DFT results

LAK on r2SCAN geometries gives an O atom (bonded to 1 In and 3 Zn; 3.49 Å from the defect) at an O vacancy (charge +2; the missing O was bonded to 2 In and 2 Zn; nearest metals Zn at 1.8 Å, Zn at 2.4 Å, In at 2.6 Å, Zn at 2.6 Å and In at 2.7 Å) in non-crystalline In-Zn oxide of metal composition In:Zn = 1:3 (remark: such values missed their lab check; a learned potential made the glass) a nuclear quadrupole coupling constant C_Q of ¹⁷O of -2.17 MHz.

LAK on r2SCAN geometries gives an O atom (neighbours Ga at 1.80 Å (which has 4 O), Ga at 1.90 Å (5 O), Zn at 1.93 Å (4 O); 3.62 Å from the defect) at an O vacancy holding one H (charge -1; as H on metal; the missing O was bonded to 2 In, 1 Ga and 1 Zn; nearest metals In at 2.1 Å, Ga at 2.1 Å, Zn at 2.2 Å, In at 2.3 Å and Zn at 3.3 Å) in amorphous InGaZnO4 (remark: such values missed their lab check; a learned potential made the glass; it may ionize in a larger cell; metals trap two of the electrons, and in HSE06 such forms are almost never as stable as charge +1) a nuclear quadrupole coupling constant C_Q of ¹⁷O of 4.97 MHz and a quadrupole asymmetry parameter η of 0.39.

HSE06 on r2SCAN geometries predicts that an O atom (bonded to 1 In, 2 Ga and 1 Zn; 3.80 Å from the defect) at interstitial H (charge -1; as a hydroxyl; nearest metals Zn at 2.3 Å, Ga at 2.5 Å, In at 2.5 Å, Zn at 2.7 Å and Ga at 2.8 Å) in a-InGaZnO (In:Ga:Zn = 4:1:1) (remark: such values missed their lab check; a learned potential made the glass; it may ionize in a larger cell; metals trap two of the electrons, and in HSE06 such forms are almost never as stable as charge +1) has a nuclear quadrupole coupling constant C_Q of ¹⁷O of -2.33 MHz.

LAK on r2SCAN geometries gives an O atom (bonded to 1 In and 3 Zn; 3.21 Å from the defect) at an O vacancy holding two H (charge 0; as two H on metals; the missing O was bonded to 1 In, 1 Ga and 2 Zn; nearest metals Zn at 2.0 Å, Zn at 2.0 Å, Ga at 2.5 Å, In at 2.8 Å and Zn at 3.1 Å) in a-InGaZnO (In:Ga:Zn = 2:1:2) (remark: such values missed their lab check; a learned potential made the glass; includes a lasting rearrangement of the glass) a nuclear quadrupole coupling constant C_Q of ¹⁷O of -2.23 MHz.